{"formula": "7-cation-layer free-standing (0001) slab of hexagonal wurtzite ZnO (P63mc)", "case": "2×2 cell, 2 pairs of OH⁻ (+ face) and H⁺ (− face), 1 Zn → Be per 36 Å² cell, dopants mid-film in the middle layers", "xc": "r²SCAN+rVV10", "remark": "not checked against measurements", "solution energy (taking up wurtzite BeO and giving off wurtzite ZnO) [eV per Be]": 0.728}